Formula, Case, Method, Remark, ΔH_298 with respect to the isolated reactants [kJ/mol]
reactant complex for gas-phase abstraction from WOF4 by CH3 to give WOF3 and CH3F, S = 1/2, r2SCAN-D4//ωB97X-D3(BJ), not checked against measurements; strong spin-orbit coupling is left out, -27.5
reactant complex of the gas-phase protolysis Ir(MeCp)(cod) + HI → Ir(cod)I + MeCpH, "singlet; MeCpH: 1-methylcyclopentadiene, cod: 1,5-cyclooctadiene", ωB97M-V//ωB97X-D3(BJ), not checked against measurements, -27.0
product complex of the gas-phase ligand exchange SiH2Cl2 + Al(N(CH3)2)3 → SiHCl2N(CH3)2 + AlH(N(CH3)2)2, calculated as a singlet, ωB97M-V//ωB97X-D3(BJ), not checked against measurements, -96.2
reactant-complex minimum on the gas-phase potential energy surface for the protolysis WF6 + (CH3)2NNH2 → W(CH3N(CH3)NH)F5 + HF, calculated as a singlet, ωB97M-V//ωB97X-D3(BJ), not checked against measurements, -48.8